First-principles data

## amorphous Ga-Zn oxide (Ga:Zn = 1:5), Zn atom (bonded to 4 O; 2.51 Å from the defect) at interstitial H (charge +1; as a hydroxyl; nearest metals Zn at 2.3 Å, Zn at 2.5 Å, Zn at 2.5 Å, Zn at 2.6 Å and Zn at 2.7 Å)
r²SCAN results
remark: not checked against measurements; a learned potential made the glass; without the cell's charged background, about 0.2 eV higher per unit of positive charge; with the core hole its sign may differ
initial-state Zn 1s binding-energy shift (relative to its element's mean in the defect-free film): -0.19 eV
initial-state Zn 1s binding-energy shift (relative to the same atom without the defect): 0.27 eV

## amorphous InGaZnO4, Zn atom (bonded to 5 O; to 4 O without the defect; 3.17 Å from the defect) at an O vacancy holding one H (charge -1; as H on metal; the missing O was bonded to 2 Ga and 1 Zn; nearest metals Ga at 1.4 Å, Zn at 1.9 Å, Ga at 2.3 Å, Ga at 3.0 Å and Zn at 3.4 Å)
r²SCAN results
remark: not checked against measurements; a learned potential made the glass; it may ionize in a larger cell; metals trap two of the electrons, and in HSE06 such forms are almost never as stable as charge +1; without the cell's charged background, about 0.2 eV higher per unit of positive charge; with the core hole its sign may differ
initial-state Zn 1s binding-energy shift (relative to its element's mean in the defect-free film): -0.41 eV
initial-state Zn 1s binding-energy shift (relative to the same atom without the defect): -0.03 eV